{"compound": "monoclinic HfO2", "space_group": "P21/c", "system": "N on O's site next to N on O's site, on the O site with 4 Hf neighbours at a mean 2.20 Å and the O site with 4 Hf neighbours at a mean 2.20 Å, net spin 1 μB at charge -1 and 0 μB at charge -2, in a metastable form at charge -2", "method": "DFT-HSE06", "remark": "one charge is never the lowest (negative U); the pair isn't bound at some charges; the host also self-traps holes; such energies were too low in their lab check", "vertical emission energy if radiative (hole capture at charge -2) [eV]": 1.01, "vertical photoionization energy (hole release from charge -1) [eV]": 3.17}
{"compound": "monoclinic zirconium dioxide", "space_group": "P2_1/c, No. 14", "system": "technetium-for-zirconium substitution, total magnetic moment 2 μB for q = -1 and 1 μB for q = -2", "method": "DFT-r2SCAN", "remark": "the spin is unsure; the host also self-traps holes; such energies were too low in their lab check", "vertical emission energy if radiative (hole capture at charge -2) [eV]": 3.28}
{"compound": "HfZrO4", "space_group": "Pc", "system": "Fe on Hf's site, net spin 6 μB at charge 0 and 5 μB at charge -1", "method": "DD-r²SCAN", "remark": "the same atoms are lower as another defect; the spin is unsure; such values missed their lab check", "vertical emission energy if radiative (electron capture at charge 0) [eV]": 3.67, "vertical photoionization energy (electron release from charge -1) [eV]": 6.22}
{"compound": "monoclinic gallium(III) oxide", "system": "vacancy–hafnium defect pair (V_Ga–Hf_Ga), first Ga site 4-coordinate by O, mean 1.84 Å, second Ga site 4-coordinate by O, mean 1.84 Å, spin-only moments 1 μB (charge -1) and 0 μB (charge -2), charge -2 in a higher-lying local minimum", "method": "DD-r²SCAN", "remark": "it has rearranged away from the named sites; one charge is never the lowest (negative U); such values missed their lab check", "vertical emission energy if radiative (electron capture at charge -1) [eV]": 1.09, "vertical photoionization energy (electron release from charge -2) [eV]": 3.85}